DFT results

## Mo7OsIn16O48 (Cmmm)
r2SCANh results
calculated E_g: 1.23 eV